Simulation summary

At the ωB97X-D3(BJ) level, the gas-phase abstraction Al(CH3CH(CH3)O)(CH3)2 + Br → Al(CH3CH(CH3)O)(CH2)(CH3) + HBr shows an Al Hirshfeld charge (first product) of 0.58 e, a length of the newly formed Br–H bond in the second product of 1.42 Å, a Mayer bond order of the new Br-H bond in the second product of 0.99 and a Hirshfeld charge on Br in the second product of -0.10 e.